Computed values

Compound & Space group & Case & Method & Remark & Energy of substitution [eV] \\
\hline
CdSnZnO3 & P21/m & Ga substituting for Zn, 1 in 4 & BLYP+D3 & - & -0.4 \\
rhombohedral ordered Mg$_{0.25}$Cd$_{0.5}$Zn$_{0.25}$Te & No. 160 & Sb dopant on a Te site (SbTe) (next to 1 Cd and 3 Zn), 1 in 16 & DFT-r2SCAN & - & 1.7 \\
hexagonal SrAu$_{3}$Zn$_{2}$ & No. 191 & Sn dopant on a Zn site (SnZn), 1 in 12 & DFT-PBEsol & - & 0.3 \\
rhombohedral RbRuCl$_{6}$ & No. 166 & F dopant on a Cl site (FCl), 1 in 24 & DFT-HSE06 & - & -1.7 \\
trigonal MoCu$_{2}$Al$_{6}$ & No. 164 & W dopant on a Mo site (WMo), 1 in 4 & DFT-PBEsol & - & 0.7 \\
monoclinic Ba$_{2}$LuBiO$_{6}$ & No. 12 & Si dopant on a Bi site (SiBi), 1 in 4 & SevenNet-0 (machine-learned potential) & - & -2.9 \\
Heusler Rh2CuSn & Fm-3m & Ru substituting for Rh, 1 in 16 & DFT-r2SCAN & - & 1.0 \\
LaPtGeSi & P21/m & As substituting for Ge, 1 in 8 & AM05 & doubtful: it includes the strain energy of another functional's geometry & -0.3 \\